Simulation summary

Task: estimate the r2SCAN result for Ni8Al in I4/mmm (remark: metallic, and in good metals electrons carry most of the heat).
Answer: B/G 2.08, longitudinal speed of sound 6.35 km/s, transverse speed of sound 3.44 km/s, average acoustic velocity 3.84 km/s, Debye temperature (Θ_D) 518 K and glass limit of κ_lat 1.5 W m⁻¹ K⁻¹

Task: estimate the r2SCAN+rVV10 result for La5Sb4As in I4/mmm.
Answer: elastic tensor component C11 103 GPa, elastic tensor component C12 56.7 GPa, elastic tensor component C13 17.3 GPa, elastic tensor component C33 145 GPa, elastic tensor component C44 23.1 GPa and elastic tensor component C66 63.3 GPa

Task: estimate the r2SCAN+U result for Rb6NiSi2O8 in P-1.
Answer: O 2p orbital occupancy per atom 5.2 and centre of gravity of the occupied O 2p states with respect to the top of the valence band -2.47 eV

Task: estimate the r2SCAN+rVV10 result for TiTaBi in P4/nmm.
Answer: imaginary part of the interband dielectric function at 3 eV 17 and imaginary part of the interband dielectric function at 5 eV 11

Q: What does r2SCAN give for La3YAu4 in P4/mmm?
A: The lightness (L*) is 83, the CIELAB a* is -12, the CIE b* is 15 and the CIELAB chroma C* is 19.

Q: What does r2SCAN+rVV10 give for 1T-TiTe2?
A: The λ_dip (reflectance) is 620 nm and the minimum reflectance of the dip is 32 %.

Task: estimate the r2SCAN+SOC result for CeCrZrO6 in P4_2nm.
Answer: orbital moment μ_L of Ce for spins parallel to the c axis -0.014 Bohr magnetons, orbital moment μ_L of Cr for spins parallel to the c axis -0.034 Bohr magnetons, Ce orbital moment for magnetization along the a axis -0.018 Bohr magnetons and Cr orbital moment for magnetization along the a axis -0.036 Bohr magnetons

Q: What does r2SCAN give for CrRuRh2 in I4/mmm?
A: The Cr 3d orbital occupancy per atom is 4.9, the E_F-referenced center of mass of the occupied Cr 3d partial DOS is -2.24 eV, the Ru 4d orbital occupancy per atom is 7.1, the E_F-referenced center of mass of the occupied Ru 4d partial DOS is -3.15 eV, the Rh 4d orbital occupancy per atom is 8.2 and the E_F-referenced center of mass of the occupied Rh 4d partial DOS is -3.16 eV.

Q: What does r2SCAN+rVV10 give for Cs3Sb2 in C2/c?
A: The formation energy is -0.60 eV atom⁻¹.

Q: What does r2SCAN+rVV10 give for HgZn2Te3 in Cc?
A: The conduction-band effective mass is 0.08 m0.

Task: estimate the r2SCAN result for Y3NbRu4 in P4/mmm.
Answer: PDOS(E_F) of yttrium 4d orbitals per eV per atom of Y 0.24, PDOS(E_F) of niobium 4d orbitals per eV per atom of Nb 0.22 and PDOS(E_F) of ruthenium 4d orbitals per eV per atom of Ru 0.32

Q: What does r2SCAN give for CaPd6As4 in P-6m2?
A: The width of the energy range where the principal components of Re ε differ in sign is 0.00 eV and the mean ε2 over 800–2500 nm (interband only, no Drude term) is 44.

Q: What does r2SCAN+SOC give for SrCo2As2 in I4/mmm?
A: The magneto-crystalline anisotropy energy density K_MCA is 0.99 MJ/m³ and the anisotropy energy E_ani is 0.28 meV per magnetic atom.

Q: What does r2SCAN give for Sr2CaPd2 in Immm?
A: The size of the Ca NMR quadrupolar coupling C_Q is 4.79 MHz, the highest-frequency Ca NQR line is 1.01 MHz, the principal EFG component V_zz at the Pd site is 6.96 ×10²¹ V/m², the EFG asymmetry parameter η at the Pd site is 0.77, the size of the Pd NMR quadrupolar coupling C_Q is 111 MHz and the highest-frequency Pd NQR line is 30.5 MHz.

Q: What does r2SCAN give for BaY2Si2S8 in Cc?
A: The principal EFG component V_zz at the Ba site is 5.78 ×10²¹ V/m², the EFG asymmetry parameter η at the Ba site is 0.49, the size of the Ba NMR quadrupolar coupling C_Q is 33.0 MHz and the highest-frequency Ba NQR line is 17.1 MHz.

Task: estimate the r2SCAN result for Sc12IrIn3 in P4/mmm.
Answer: PDOS(E_F) of scandium 3d orbitals per eV per atom of Sc 0.83, PDOS(E_F) of iridium 5d orbitals per eV per atom of Ir 0.31, PDOS(E_F) of indium 5s orbitals per eV per atom of In 0.008 and PDOS(E_F) of indium 5p orbitals per eV per atom of In 0.27

Task: estimate the r2SCAN+U+rVV10 result for CsGe2VBr8 in P-3.
Answer: in-plane (ab) hole effective mass 2.4 m0 and hole eff. mass (c direction) 37 m0

Q: What does r2SCAN give for LaMg2PtIn in I4mm?
A: The bulk modulus K is 64 GPa.

Task: estimate the r2SCAN result for AsTeO5 in C2/c.
Answer: mean atomic volume 14.6 Å3/atom

Q: What does r2SCAN+U+rVV10 shifted to the HSE06 gap give for KCo2SbCl8 in R-3?
A: The refractive index at 589 nm (E ⊥ c) is 1.99 and the RI at 589 nm (along c) is 2.02.

Task: estimate the r2SCAN result for Fe2CoRuSb8 in P2/m.
Answer: electronic density of states at the Fermi level N(E_F) 0.13 per eV per atom

Q: What does r2SCAN+U give for Cu2NiO4 in C2/m?
A: The hole effective mass along b is 2.3 m0, the valence-band hole effective mass at an angle of 30° to the reciprocal axis c* is 2.5 m0 and the hole mass m_h at 10 degrees from [10−1] is 8.3 m0.

Q: What does r2SCAN give for Cr6FeRh5 in Immm?
A: The Cr 3d orbital occupancy per atom is 4.9, the E_F-referenced center of mass of the occupied Cr 3d partial DOS is -1.96 eV, the Fe 3d orbital occupancy per atom is 6.5, the E_F-referenced center of mass of the occupied Fe 3d partial DOS is -3.39 eV, the Rh 4d orbital occupancy per atom is 8.3 and the E_F-referenced center of mass of the occupied Rh 4d partial DOS is -2.85 eV.

Q: What does r2SCAN give for BaPd2P2 in P4/mmm?
A: The bulk modulus K is 66 GPa.

Q: What does r2SCAN give for ScHfCuZn in F-43m?
A: The N(E_F) with SOC is 0.85 per eV per atom and the E_coh with spin-orbit coupling is 4.05 eV atom⁻¹.

Q: What does r2SCAN give for the 121Sb Mössbauer spectrum of half-Heusler MnIrSb in F-43m?
A: The isomer shift at Sb nuclei (InSb standard) is 2.34 mm/s and the quadrupole coupling eQV_zz at the Sb site is 0.00 mm/s.

Task: estimate the r2SCAN shifted to the HSE06 gap result for SrYb(OH)2Br2 in P3m1.
Answer: refractive index at 589 nm (E ⊥ c) 1.85 and RI at 589 nm (along c) 1.87

Q: What does r2SCAN+U give for La2ZnCoO6 in R-3?
A: The size of the Zn NMR quadrupolar coupling C_Q is 2.17 MHz, the highest-frequency Zn NQR line is 0.652 MHz, the principal EFG component V_zz at the Co site is 14.2 ×10²¹ V/m², the EFG asymmetry parameter η at the Co site is 0.00, the size of the Co NMR quadrupolar coupling C_Q is 144 MHz and the highest-frequency Co NQR line is 30.9 MHz.

Task: estimate the r2SCAN result for HfIr3Al2 in P4/mmm.
Answer: absorption cross section per unit volume of a small sphere in water from 400 to 700 nm 13 μm²/μm³ and absorption cross section per unit volume of a small sphere in water from 700 to 1350 nm 9.9 μm²/μm³

Q: What does r2SCAN give for LaTiPd6 in P4/mmm?
A: The mean Bader atomic volume of lanthanum is 17.9 Å³, the mean Bader atomic volume of titanium is 9.8 Å³ and the mean Bader atomic volume of palladium is 17.5 Å³.

Q: What does r2SCAN+U+rVV10 give for C10H22MnN4O16P4 in P-1?
A: The opposite-spin valence band edge below the VBM is 1.14 eV and the energy separation between the spin-up and spin-down conduction band minima is 0.00 eV.

Task: estimate the r2SCAN result for CaRhAl5 in P4/mmm.
Answer: PDOS(E_F) of calcium 3d orbitals per eV per atom of Ca 0.35, PDOS(E_F) of rhodium 4d orbitals per eV per atom of Rh 0.26 and PDOS(E_F) of aluminum 3p orbitals per eV per atom of Al 0.25